- [Cu(C7H4O3)(H2O)4](aq) + e⁻ ⇌ [Cu(C7H5O3)(OH)]⁻(aq) + 3 H2O, ligand, in any protonation state: salicylate: PBE0-D3(BJ)/SMD//B3LYP-D4 with no outer waters and a literature proton hydration energy (remark: the same calculation in ωB97M-V/SMD missed its lab check; the method's mean absolute error on like measurements is 0.38 V) standard electrode potential vs SHE 0.18 V
- Gd-doped polar orthorhombic Hf0.75Zr0.25O2 (Pca2₁) with Gd on 6.25% of cation sites and charge-compensating vacancies on 1.56% of O sites, stress-free, one quasi-random Hf23Zr7Gd2O63 cell: r2SCAN+rVV10 volume/cation 33.74 Å^3, average polar anion displacement relative to the fluorite structure 0.275 angstrom
- Ta [Im-3m], in tension along [110], other stresses relaxed: r²SCAN (remark: past the first instability in r2SCAN) dilatation at 7.5% applied strain in tension 2.4 %
- gas-phase dissociative electron attachment e⁻ + Zr(OMe)4(SMe2) → Zr(OMe)3(SMe2)⁻ (as loosely held pieces) + OCH3: r2SCAN-D4//ωB97X-D3(BJ) (remark: not checked against measurements) 0 K thermochemical threshold energy 4.55 eV
- C (carbon) [Fd-3m], substitutional W impurity (WC), charge -1, spin 1/2, about D2d symmetry: DD-PBE0 on HSE06 geometries total spin-up minus spin-down population of the C atoms 0.36 electrons, total spin-up minus spin-down population of the W atoms 0.64 electrons
- diamond-cubic germanium [Fd-3m], substitutional Mn impurity (MnGe), at the measured lattice, charge -1, spin 2, about Cs symmetry, nucleus: Ge with 4 Ge at 2.43 to 2.46 Å, 4.01 Å from the atom with the most spin, mean of 2 alike: PBEsol on HSE06 geometries (remark: the isotropic part lacks core polarization) isotropic ⁷³Ge hyperfine constant -5.68 MHz, b(⁷³Ge) (hyperfine tensor with A∥ = a + 2b) -0.15 MHz
- initially clean bixbyite Y2O3(111) after adsorption of 6.2 HBr/nm², 1.94 nm² cell: r2SCAN+rVV10 (remark: a rebuilt layer, which a real surface needn't reach) Bader charge state (average net charge) of newly added Br attached to 3 Y -0.74 e, mean Br-Y bond length for added Br bonded to 3 Y 2.981 angstrom
- a-In–Ga–Zn–O with cation ratio In:Ga:Zn = 2:3:1, O atom (bonded to 2 In and 1 Ga; 3.50 Å from the defect) at interstitial H (charge +1; as a hydroxyl; nearest metals Ga at 2.4 Å, Ga at 2.5 Å, Ga at 3.2 Å, Ga at 3.2 Å and In at 3.5 Å): HSE06 on r2SCAN geometries (remark: such values missed their lab check; a learned potential made the glass; includes a lasting rearrangement of the glass) ¹⁷O quadrupolar coupling constant C_Q 5.91 MHz
- monoclinic hafnium oxide [P2_1/c], Y-for-Hf substitution adjacent to an O vacancy defect (YHf–VO), charge +1, on the O site with 3 Hf at 2.04 to 2.14 Å, atom: Hf with 6 O at 2.02 to 2.15 Å, 2.3 Å from the defect: HSE06 ΔSCF on r2SCAN geometries (remark: such values missed their lab check, which had only other elements; the frozen core may make Hf's shifts 10 to 20% too large) ΔBE(Hf 4f) vs. defect-free bulk 0.45 eV
- α-quartz SiO2(0001) with 9.7 geminal silanols per nm² after 6.3 OH per nm² were exchanged for F, one impact of a neutral 50 eV Ar atom, incident along the normal, aimed at a point 0.1 Å from the highest Si atom, on a line that passes 1.10 Å from F 0.1 Å above the top and 1.50 Å from O 0.4 Å below the top, slab at 0 K, depths below the host's highest atom, negative above it: r2SCAN molecular dynamics (remark: one trajectory, not a mean) shortest projectile–atom distance in the 27.9 fs snapshot 1.71 angstrom, shortest projectile–atom distance in the 47 fs snapshot 1.94 angstrom, shortest projectile–atom distance in the 68 fs snapshot 2.40 angstrom, shortest projectile–atom distance in the 92 fs snapshot 2.45 angstrom, shortest projectile–atom distance in the 141.5 fs snapshot 2.91 angstrom, shortest projectile–atom distance in the 165.5 fs snapshot 3.37 angstrom
- an extra Ga atom in densified amorphous SiO2, Fermi level at mid-gap: DD-PBE0 on r2SCAN geometries (remark: not checked against measurements; the glass is a bond-switching model) q of the most stable charge state 1 e
- In-site-doped InAs (F-43m) with 5.6×10²⁰ Hg atoms per cm³ (3.12% of that sublattice), periodic array of neutral dopants, at the undoped r2SCAN+rVV10 lattice, no spin-orbit coupling: LAK on r2SCAN geometries (remark: not checked against measurements) EV − EF (undoped host with the same number of holes in jellium) 0.175 eV
- subsurface interstitial O under the Ru(10-11) surface, 1.5 O atoms/nm², most stable site up to 2.15 Å deep: rev-vdW-DF2 O height above the topmost atoms of the clean surface -0.67 angstrom, nearest O–Ru separation 1.91 angstrom, net Bader charge of O -0.92 e
- amorphous InZnO_x (In/Zn = 1/1), O atom (bonded to 1 In and 3 Zn; 3.71 Å from the defect) at an O vacancy (charge 0; the missing O was bonded to 1 In and 2 Zn; nearest metals Zn at 1.7 Å, In at 1.8 Å, Zn at 2.3 Å, Zn at 3.4 Å and Zn at 3.5 Å): r²SCAN (remark: not checked against measurements; a learned potential made the glass; the structure isn't a minimum in HSE06; with the core hole its sign may differ) initial-state ΔBE(O 1s) vs. the O mean in the defect-free film -0.41 eV, initial-state ΔBE(O 1s) vs. the same atom without the defect 0.01 eV
- substitutional H on one Al site 5.7 Å below the Al-terminated NiAl(100) surface, H sits at the side of the vacancy, whose formation is included: rev-vdW-DF2 H height above the topmost atoms of the clean surface -5.76 angstrom, H offset from the lattice site 1.14 angstrom, nearest H–Ni separation 1.66 angstrom, nearest H–Al separation 2.00 angstrom, net Bader charge of H -0.27 e, largest atomic displacement in the host lattice 0.10 angstrom
- gaseous AlMe2(NEt2), name: (diethylamido)dimethylaluminium: G0W0@ωB97X-D3(BJ)//ωB97X-D3(BJ) IE of occupied level 1, numbered from the top with degenerate levels merged 8.3 eV